| Crystal | Symmetry | System | Method | Result |
|---|---|---|---|---|
| In4Ir5Hf | P4/mmm, tetragonal | - | vdW-DF-C09 | near-Fermi-level density of states (DOS, window half-width ≈ 0.2 eV) 0.303 states/eV per atom |
| Ti3GaN2 | P63/mmc | - | DFT-r2SCAN | unit-cell parameter a 2.998 angstrom; c lattice constant 18.11 angstrom; D_calc 5.683 g/cm³; mean nearest-neighbor separation 2.193 angstrom; shortest bond length from Ga to its first coordination sphere 2.768 angstrom; longest Ga bond length in the first coordination shell 2.998 angstrom |
| BaHfP2 | P4/nmm | on the lattice of BaTiP2 | DFT-PBEsol | near-Fermi-level density of states (DOS, window half-width ≈ 0.2 eV) 0.074 states/eV per atom |
| Al3CoRu2 | P4/mmm, tetragonal | - | DFT-PBEsol | bulk elastic modulus 209 GPa |